DFT results

crystal, space group, system, method, remark, "equilibrium activation energy of diffusion by Mo vacancies, from its most stable site (Mo-rich) [eV]", "equilibrium activation energy of diffusion by Mo vacancies, from its most stable site (C-rich) [eV]"
molybdenum monocarbide, P-6m2, "Cr impurity, chemical potentials bounded by the elemental phases or spontaneous vacancy formation, competing compounds not considered", DFT-r2SCAN, this method missed its lab check, 8.87, 8.45